{"compound": "alpha-cristobalite GeO2", "observed": "GeO2 (rutile, P42/mnm): band gap 4.68 eV", "method": "PBEsol+D3(BJ)", "theoretical E_gap [eV]": 3.20}
{"compound": "β-NiAl(110)", "system": "4.1 Å thick", "method": "DFT (PBEsol)", "remark": "doubtful: it includes the strain energy of another functional's geometry", "surface formation energy [J/m2]": 1.91}
{"compound": "ScGaAl2O6", "space_group": "R3", "system": "substitutional tin impurity at the gallium site, substituted fraction x = 1/4", "method": "DFT-LDA", "cell length a [Å]": 4.966, "c-axis lattice parameter [Å]": 13.48, "⟨d⟩ from the doped site to its 6 NNs [Å]": 2.187, "change in average atomic volume [%]": 2.689}
{"compound": "CsKAg2TiTe4", "space_group": "Pma2", "method": "DFT (PBEsol)", "enthalpy of formation [eV per atom]": -0.68}